Simulation summary

## (100) triclinic TlNbI₃Br₂Cl surface (P1)
r2SCAN+rVV10 results
remark: perhaps lowered by a distortion
surface energy: 0.17 J/m²

## cubic HfMnFe₄ (F4̄3m)
r²SCAN results
net moment: 1.92 μB per atom

## orthorhombic Lu₃O₄Br (Cmcm), temperature: 300, mass of: Lu, mass: 88.9
Boltzmann equation in r2SCAN, with Lu's mass set to 88.9 results
mean lattice thermal conductivity at 300 K by the Boltzmann equation in r2SCAN, with one element's mass changed: 6.92 W/(m K)
lattice thermal conductivity in its best direction at 300 K by the Boltzmann equation in r2SCAN, with one element's mass changed: 8.49 W/(m K)
lattice thermal conductivity in its worst direction at 300 K by the Boltzmann equation in r2SCAN, with one element's mass changed: 4.81 W/(m K)
ratio of the best direction's lattice thermal conductivity to the worst's at 300 K by the Boltzmann equation in r2SCAN, with one element's mass changed: 1.77
mean lattice thermal conductivity with one isotope of each element at 300 K by the Boltzmann equation in r2SCAN, with one element's mass changed: 6.96 W/(m K)
mean width of the phonons, as a share of their frequency, at 300 K by the Boltzmann equation in r2SCAN, with one element's mass changed: 1.39 %

## LaTa3O9 (Pmmm), start: r²SCAN, carriers: electrons
G₀W₀@r2SCAN results
electron mass by G0W0, in the lightest direction: 0.47 mₑ
electron mass by G0W0, in the heaviest direction: 2.88 mₑ
assured density-of-states mass of the electrons by G0W0: 1.27 mₑ
complexity factor of the electrons by G0W0: 2.1
assured complexity factor of the electrons by G0W0: 2.1

## orthorhombic BO (boron monoxide) (Pnnm)
HSE results
calculated least direct gap: 5.59 eV

## cubic Ti₈N₇ (Fm3̄m)
r2SCAN with the coupling to phonons results
Sommerfeld coefficient γ in r2SCAN: 47.58 mJ/(mol K²)

## monoclinic Pt₂VO₆ (C2/m)
r2SCAN+U results
remark: the magnetic order is undecided
net moment: 0.00 μB per atom

## tetragonal MgZnS₂ (P4̄m2), temperature: 300
Boltzmann equation in PET-MAD, on a structure that the potential relaxed and DFT didn't results
mean lattice thermal conductivity at 300 K by the Boltzmann equation in a learned potential: 20.62 W/(m K)
lattice thermal conductivity in its best direction at 300 K by the Boltzmann equation in a learned potential: 22.37 W/(m K)
lattice thermal conductivity in its worst direction at 300 K by the Boltzmann equation in a learned potential: 17.12 W/(m K)
ratio of the best direction's lattice thermal conductivity to the worst's at 300 K by the Boltzmann equation in a learned potential: 1.31
mean lattice thermal conductivity with one isotope of each element at 300 K by the Boltzmann equation in a learned potential: 21.86 W/(m K)
mean width of the phonons, as a share of their frequency, at 300 K by the Boltzmann equation in a learned potential: 0.83 %

## AlIr2O6 (P42/mnm), spin-orbit: if heavy
Ziman's formula (on r2SCAN's electron-phonon coupling, with PBEsol's spin-orbit correction) results
rise of the phonon-limited resistivity with temperature at 300 K: 0.566 % per K

## cubic LuNi₂O₄ (Fd3̄m)
r²SCAN results
net moment: 0.43 μB per atom

## Ag3CuZnBeSi2Se7S (P1)
HSE06 with spin-orbit coupling, on the junction's k-mesh results
calculated band gap of the junction's crystal, with spin-orbit coupling: 2.30 eV

## triclinic B₂NOF₇ (P1)
r2SCAN+rVV10 results
volume: 11.7 Å³ per atom